crystal  symmetry  system  functional  result  measured
epsilon-FeSi-type NiSi  -  uniaxial strain ε = +3.6% along [111]  r2SCAN meta-GGA  computed band gap 0.00 eV  unstrained NiSi (Pnma): band gap 0 eV (metallic, no gap)
CoLaO<sub>3</sub>  Imma, #74  FM state  PBE+U  net magnetic moment 0.72 μB per atom  CoLaO3 (phase not stated): saturation moment per atom 0.14 μB (epitaxial film under tensile strain)
ScBP<sub>2</sub>  P3m1, #156  -  PBE+D3(BJ)  density 3.490 g/cm³; mean distance to the nearest neighbour 2.245 Å; lattice constant a 3.286 Å; lattice constant c 17.97 Å; mean distance from the Sc site to its first shell of neighbours 2.592 Å  -
Fe<sub>2</sub>GdHo<sub>2</sub>Ge<sub>7</sub>  Amm2, #38  -  PBE+U  volume 18.6 Å³ per atom  -
NbVC<sub>2</sub>  P-6m2, #187  at 5 GPa  WC  net magnetic moment 0.14 μB per atom  -
IrCoRu<sub>2</sub>Si<sub>8</sub>  R-3m, #166  -  SevenNet-0 (machine-learned potential)  volume 14.5 Å³ per atom  -
Hf2S2SeTe  P3m1  +2.4% biaxial strain in the (0001) plane  rev-vdW-DF2  volume 25.5 Å³ per atom  -
NbO<sub>2</sub>  -  2D sheet  DFT (PBE)  work function 7.04 eV  -
Hf2Zr3MoN6  Cm  -2.25% biaxial strain in the (100) plane  PET-OMat-S (machine-learned potential)  volume 11.3 Å³ per atom  -
AlRuLa<sub>2</sub>O<sub>6</sub>  P4/mmm, #123  at 5 GPa  DFT (PBEsol)  volume 11.2 Å³ per atom  -
zinc-blende SnC  F-43m, #216  -  DFT (PBEsol)  hole mass (harmonic mean over directions) 0.174 m_e  -
rutile (TiO<sub>2</sub>)  -  -  DFT (PBEsol)  computed smallest direct gap 1.864 eV  smallest direct gap 3.2 eV (rutile)